Calculated properties

Zn4SSe2Te (Pmm2); DFT-PBEsol (remark: doubtful); zero-frequency electronic refractive index (directional average): 2.777